{"compound": "Mg2Fe3P", "space_group": "R-3m", "system": "neutral Fe vacancy, 24-atom cell", "method": "r2SCAN", "remark": "not the ground state", "mean outward shift of the defect site's first shell of neighbours [Å]": 0.019, "largest shift of a host atom [Å]": 0.095}
{"compound": "(010) HfNbTi2C4 surface", "space_group": "Cm", "system": "film 4.7 angstroms in thickness", "method": "r2SCAN+D3(BJ)-ATM", "surface energy [J/m²]": 4.1}
{"compound": "(11-20) SnGeSeTe surface", "space_group": "R3m", "system": "film 8.4 angstroms in thickness", "method": "WC", "ionization energy [eV]": 4.8}
{"compound": "Hg2Zn3Te5", "space_group": "R3m", "system": "(11-20) surface, 4.4 Å film", "method": "PBEsol", "ionization energy [eV]": 5.2}